Simulation summary

tungsten iron boride (WFeB) in Pnma, No. 62 by r2SCAN → smallest cell that fits MgO(001) within 2% 97 Å², strain at the best simple match to MgO(001) 5.5 %